DFT results

Q: What does r2SCAN meta-GGA give for Ta2Co2Zn (P4/mbm)?
A: The volume-normalized absorption cross section of a small nanosphere in water (400–700 nm) is 9.2 μm²/μm³ and the volume-normalized absorption cross section of a small nanosphere in water (700–1350 nm) is 4.4 μm²/μm³.

Q: What does r2SCAN meta-GGA give for orthorhombic PtNi$_{2}$Y$_{2}$ (Immm)?
A: The volume-normalized absorption cross section of a small nanosphere in water (400–700 nm) is 15 μm²/μm³ and the volume-normalized absorption cross section of a small nanosphere in water (700–1350 nm) is 5.9 μm²/μm³.

Q: What does r2SCAN meta-GGA give for cubic Sn$_{4}$Pd$_{4}$Ca$_{3}$ (I$\bar{4}$3m)?
A: The volume-normalized absorption cross section of a small nanosphere in water (400–700 nm) is 23 μm²/μm³ and the volume-normalized absorption cross section of a small nanosphere in water (700–1350 nm) is 6.8 μm²/μm³.

Q: What does r²SCAN+rVV10 give for monoclinic GaY$_{4}$Te$_{2}$Se (P2/m)?
A: The volume-normalized absorption cross section of a small nanosphere in water (400–700 nm) is 18 μm²/μm³ and the volume-normalized absorption cross section of a small nanosphere in water (700–1350 nm) is 10 μm²/μm³.

Q: What does r2SCAN meta-GGA give for Sc3Rh4P4 (Immm)?
A: The volume-normalized absorption cross section of a small nanosphere in water (400–700 nm) is 11 μm²/μm³ and the volume-normalized absorption cross section of a small nanosphere in water (700–1350 nm) is 5.5 μm²/μm³.

Task: estimate the r2SCAN meta-GGA result for monoclinic Au$_{6}$Ag$_{2}$Sb (C2/m).
Answer: volume-normalized absorption cross section of a small nanosphere in water (400–700 nm) 20 μm²/μm³ and volume-normalized absorption cross section of a small nanosphere in water (700–1350 nm) 3.3 μm²/μm³

Task: estimate the r2SCAN meta-GGA result for rhombohedral BiGaAg$_{2}$ (R$\bar{3}$m).
Answer: volume-normalized absorption cross section of a small nanosphere in water (400–700 nm) 17 μm²/μm³ and volume-normalized absorption cross section of a small nanosphere in water (700–1350 nm) 3.0 μm²/μm³

Q: What does r2SCAN meta-GGA give for monoclinic Zr$_{2}$SeS$_{2}$ (C2/c)?
A: The volume-normalized absorption cross section of a small nanosphere in water (400–700 nm) is 17 μm²/μm³ and the volume-normalized absorption cross section of a small nanosphere in water (700–1350 nm) is 15 μm²/μm³.